Computed values

Task: estimate the AM05 result for NiCo2Al3 (space group P4/mmm, no. 123).
Answer: D(E) averaged from about 0.2 eV below to about 0.2 eV above E_F 0.618 states/eV per atom

Q: What does TM give for Sr2SiO4 (space group I4/mmm, no. 139)?
A: The calculated band-gap energy is 4.01 eV.

Q: What does DFT (PBEsol) give for Ba2ZnWO6 (space group Fm-3m) (+3.6% biaxial strain in the (110) plane)?
A: The strain energy is 25.32 meV atom⁻¹ and the avg. in-plane stress (+ = tension) is 8.079 GPa.

Task: estimate the hybrid DFT (HSE06) result for Li5InO4 (space group C2/m, no. 12).
Answer: formation energy -1.76 eV atom⁻¹

Task: estimate the r²SCAN+D3(BJ) result for HgB2C8N8 (space group P-3m1, no. 164) (ε_biax = +3% in the (0001) plane, all other strains zero).
Answer: lowest ω_opt(Γ) (< 0 if imaginary) 47.37 cm-1

Task: estimate the DFT (PBEsol) result for TiW3 (space group P4/nmm, no. 129).
Answer: volume 15.8 Å³/atom

Q: What does DFT (LDA) give for RbKPdBr2Cl2 (space group P2/m, no. 10)?
A: The max. Γ phonon freq. (computed cell) is 341.9 cm-1.

Task: estimate the hybrid DFT (HSE06) result for MoSi5Sn6 (space group P3m1, no. 156).
Answer: total magnetic moment per atom 0.17 μB/atom

Task: estimate the DFT (PBEsol) result for rutile VO2 (space group P42/mnm).
Answer: D(E) averaged from about 0.4 eV below to about 0.4 eV above E_F 0.546 states/eV per atom, spin polarization near E_F 68.38 %, max. Γ phonon freq. (computed cell) 696.3 cm-1 and largest single-site spin moment (m_max) 0.860 Bohr magnetons

Q: What does DFT (PBEsol) give for MgZrTiO5 (space group Cmc21, no. 36) (remark: without LO-TO splitting)?
A: The ω_max(Γ) is 742 cm-1.

Task: estimate the CHGNet 0.3.0 (machine-learned potential) result for Ti4Co7Ni (space group P2/m, no. 10) (remark: without LO-TO splitting).
Answer: ω_max(Γ) 288 cm-1

Task: estimate the AM05 result for TiHf2V (space group F-43m, no. 216).
Answer: total magnetic moment per atom 0.30 μB/atom

Task: estimate the DFT (r2SCAN) result for chalcopyrite Ga0.5Al0.5N (ε_biax = -2.25% in the (001) plane, all other strains zero).
Answer: strain energy 16.86 meV atom⁻¹ and avg. in-plane stress (+ = tension) -11.18 GPa

Task: estimate the DFT (PBEsol) result for SrZnOTe (space group Cmc21, no. 36).
Answer: volume 23.1 Å³/atom

In the lab, unstrained MnPt3 (Cu3Au type, Pm-3m) shows an ordered moment of 3.64 μB (for Mn).
Task: estimate the r²SCAN+rVV10 result for MnPt3 (space group Pm-3m, no. 221) (in the MnFe3 lattice).
Answer: D(E) averaged from about 0.2 eV below to about 0.2 eV above E_F 0.557 states/eV per atom, mean Fermi velocity ⟨v_F⟩ 5.387 10⁵ m/s, spin polarization near E_F 28.89 % and largest single-site spin moment (m_max) 3.816 Bohr magnetons

Task: estimate the BEEF-vdW result for ordered MoSi0.5Ge1.5 (space group Cm, no. 8).
Answer: volume 15.0 Å³/atom